Compound, Symmetry, System, Functional, Remark, Result
Hf2ZrSnSe8, P3m1, +1.2% shear strain between [11-20] and [0001], PET-OMat-S+D3(BJ) (machine-learned potential), without LO-TO splitting, top zone-centre optical mode 263 cm⁻¹
rhombohedral Mg3N2, R-3c, at 16 GPa, r²SCAN, -, "lowest optical phonon frequency at Γ (imaginary shown as negative) 247.0 cm⁻¹; average lattice thermal conductivity at room temperature 26.16 W/mK; phonon thermal conductivity perpendicular to the c-axis at room temperature 25.63 W/mK; c-axis lattice thermal conductivity at room temperature 27.21 W/mK; κl,avg (300 K, no isotope scattering) 27.49 W/mK"
MgAl2SeS2Te, P1, -, mBJ, doubtful, mh* (harmonic average over directions) 1.232 mₑ
ScHfZr2N, P4/mmm, -, PET-MAD-S 1.6 (machine-learned potential), -, bulk modulus B 107 GPa
orthorhombic Ta2Hf2CN, Cmmm, -, GGA-PBEsol, without LO-TO splitting, top zone-centre optical mode 698 cm⁻¹
orthorhombic PtNiCo2Ca4N4, Fmmm, -, MACE-MPA-0 (machine-learned potential), -, formation energy from the elements -0.68 eV/atom
trigonal Ga3In3As4P2, P3m1, -, GGA-PBEsol, -, formation energy from the elements -0.24 eV/atom
cubic GaCoRuZr, F-43m, -, PET-OMat-S (machine-learned potential), -, polycrystalline longitudinal sound velocity 5.625 km/s; polycrystalline transverse sound velocity 2.972 km/s; Debye temperature derived from elastic moduli 402.9 K
Au2AgSi, R-3m, -, BEEF-vdW, -, calculated electronic band gap 0.00 eV
trigonal VWS3Te, P3m1, -, rVV10, -, bulk modulus B 53 GPa
Ag2PdSn, P4/mmm, -, mBEEF, doubtful: the cell and its end members may not have kept one structure, mixing energy relative to Pd3Sn and Ag3Sn in the Pm-3m structure -1.290 meV per atom
Pb9Te2Se, C2/m, -, MACE-MPA-0 (machine-learned potential), without LO-TO splitting, top zone-centre optical mode 117 cm⁻¹
trigonal Al3InN2As2, P3m1, at the lattice parameters of GaAl3N2As2, GGA-PBEsol, -, lowest optical phonon frequency at Γ (imaginary shown as negative) 38.45 cm⁻¹
Pd6AgAu3Sn2, Cm, -, GGA-PBEsol, -, volume per atom 16.2 Å3/atom
La2PdAgGe2, P-6m2, -, GGA-PBEsol, without LO-TO splitting, top zone-centre optical mode 211 cm⁻¹
rhombohedral AlGa4PSb4, R3m, -, GGA-PBEsol, -, lowest optical phonon frequency at Γ (imaginary shown as negative) 33.87 cm⁻¹
trigonal GaPbCsCl6, P312, -, PBEsol+D3(BJ), -, formation energy from the elements -1.44 eV/atom
cubic FeW3, Fm-3m, -, r²SCAN, not the ground state; without LO-TO splitting, top zone-centre optical mode 214 cm⁻¹
tetragonal Li2Ca2SeTeF2, P4mm, -, r²SCAN, -, calculated direct band gap 2.844 eV
W8NbMo, P-1, "-4.5% biaxial strain in the (001) plane, other dimensions held", HSE12s+SOC, -, calculated electronic band gap 0.00 eV
CaZnBi, I4/mmm, -, GGA-PBEsol, -, N(E) within ~0.2 eV of EF 0.290 states/eV per atom
tetragonal PtCaSiGe2, I4mm, "+2.4% (110) biaxial strain, out-of-plane dimension fixed", PET-OMat-S (machine-learned potential), without LO-TO splitting, top zone-centre optical mode 342 cm⁻¹
β1-Ni3Si, -, -, GGA-PBEsol, -, N(E) within ~0.2 eV of EF 0.553 states/eV per atom; average Fermi velocity 1.511 10⁵ m/s
hexagonal Ru2W, P63/mmc, -, r²SCAN, -, ρ0λ along c 6.796 10⁻¹⁶ Ω m²
tetragonal PtMn2Ge, P4/mmm, -, r²SCAN, -, unit cell dimension a 3.927 Å; lattice parameter c 3.864 Å; density ρ 10.52 g/cm^3; ⟨dNN⟩ 2.755 Å; min. Mn–1NN distance 2.755 Å; maximum distance from Mn to its first-shell neighbors 2.777 Å
EuSrSb2As2, Pm, -, GGA-PBEsol, -, bulk modulus B 36 GPa
Sr3Bi2S4Te2, R-3m, -, HSE06+D3(BJ), -, elastic stiffness constant C13 32.59 GPa; elastic stiffness constant C33 67.26 GPa; elastic stiffness constant C44 38.96 GPa; ν (Hill average) 0.239
rhombohedral Zn4MgSe2Te3, R3m, uniaxial strain ε = +2% along [1-100], SevenNet-l3i5 (machine-learned potential), without LO-TO splitting, top zone-centre optical mode 261 cm⁻¹
LaZn3Si, I4mm, -, HSE, -, formation energy from the elements -0.50 eV/atom
scheelite VLuO4, -, -, GGA-PBEsol, -, isotropic shear modulus μ (Hill approximation) 62.01 GPa; Young's modulus E in the Hill approximation 165.0 GPa; elastic stiffness constant C11 269.8 GPa; elastic stiffness constant C12 132.9 GPa; elastic stiffness constant C13 107.6 GPa
Ba2InO3Br, P4/nmm, +2% biaxial strain in the (001) plane, GGA-PBEsol, -, volume per atom 20.0 Å3/atom
monoclinic Tl2LaAcSeS3, Pm, -, HSE, -, highest Gamma-point phonon wavenumber of the calculated cell 238.8 cm⁻¹; mixing energy relative to AcLaTl2Se4 and AcLaTl2S4 in the P2/m structure -1.309 meV per atom